Computed values

With r²SCAN, we obtain for orthorhombic Sn3PbSe2Te2 (space group Fmm2) an excess enthalpy over a mechanical mixture of Pmm2 Pb2SeTe and Pmm2 Sn2SeTe of 4.147 meV/atom. Calculations on monoclinic SnPbSeTe (space group C2) with r²SCAN yield an excess enthalpy over a mechanical mixture of Pmm2 Pb2SeTe and Pmm2 Sn2SeTe of 0.859 meV/atom.